First-principles data

compound & symmetry & system & theory & remark & result \\
\hline
diamond cubic Si & Fd-3m & Au on Si's site next to Sn on Si's site, net spin 2 μB at charge +1 and 1 μB at charge 0 & HSE & the spin is unsure; from an extrapolated curve; such barriers missed their lab check, and real ones can be far lower & classical electron capture barrier at charge +1 from the configuration coordinate diagram 0.83 eV; classical barrier for hole capture at charge state 0 (configuration-coordinate diagram) 0.06 eV \\
monoclinic hafnium oxide & - & nitrogen atom occupying an oxygen lattice site complexed with a tantalum atom occupying a hafnium lattice site (N_O–Ta_Hf), on the O site with 3 Hf neighbours at a mean 2.08 Å, net spin 0 μB at charge +2 and 1 μB at charge +1 & HSE & one charge is never the lowest (negative U); a lower electronic state was found; the carrier changes its orbital on the way; one vibration describes it poorly; from an extrapolated curve; such barriers missed their lab check, and real ones can be far lower & classical electron capture barrier at charge +2 from the configuration coordinate diagram 0.01 eV \\
diamond-cubic Ge & Fd-3m & As on Ge's site next to C on Ge's site, net spin 1 μB at charge 0 and 0 μB at charge -1 & r²SCAN & the pair isn't bound at some charges; such barriers missed their lab check, and real ones can be far lower & classical electron capture barrier at charge 0 from the configuration coordinate diagram 0.01 eV; electron capture barrier from Marcus theory (initial charge state 0) 0.01 eV; activation barrier for capture of a hole at charge -1, Marcus model 0.26 eV \\
IGZO & #10 & aluminum atom occupying a gallium lattice site complexed with a lithium atom occupying a zinc lattice site (Al_Ga–Li_Zn), with its cations ordered, net spin 2 μB at charge +1 and 1 μB at charge 0 & HSE & the pair isn't bound at some charges; the carrier changes its orbital on the way; from an extrapolated curve; such barriers missed their lab check, and real ones can be far lower & classical electron capture barrier at charge +1 from the configuration coordinate diagram 0.55 eV; electron capture barrier from Marcus theory (initial charge state +1) 0.92 eV; activation barrier for capture of a hole at charge 0, Marcus model 0.13 eV \\
gallium arsenide & - & zinc atom occupying a gallium lattice site complexed with a vacancy on the arsenic sublattice (Zn_Ga–V_As), net spin 0 μB at charge 0 and 1 μB at charge -1, in a metastable form at charge 0 & DD-r²SCAN & one charge is never the lowest (negative U); such barriers missed their lab check, and real ones can be far lower & classical electron capture barrier at charge 0 from the configuration coordinate diagram 0.02 eV; electron capture barrier from Marcus theory (initial charge state 0) 0.01 eV \\
HfZrO4 & Pc & Sb on Hf's site, net spin 1 μB at charge 0 and 0 μB at charge -1 & DD-r²SCAN & one charge is never the lowest (negative U); the host also self-traps holes; such barriers missed their lab check, and real ones can be far lower & classical barrier for hole capture at charge state -1 (configuration-coordinate diagram) 1.28 eV; activation barrier for capture of a hole at charge -1, Marcus model 0.91 eV \\
3C-silicon carbide & - & carbon self-interstitial (C_i), net spin 0 μB at charge +2 and 1 μB at charge +1 & DD-r²SCAN & a lower electronic state was found; from an extrapolated curve; such barriers missed their lab check, and real ones can be far lower & classical electron capture barrier at charge +2 from the configuration coordinate diagram 0.32 eV \\
cadmium telluride & - & osmium atom occupying a cadmium lattice site (Os_Cd), net spin 2 μB at charge 0 and 3 μB at charge -1 & HISS & the spin is unsure; a lower electronic state was found; from an extrapolated curve; such barriers missed their lab check, and real ones can be far lower & classical barrier for hole capture at charge state -1 (configuration-coordinate diagram) 1.86 eV \\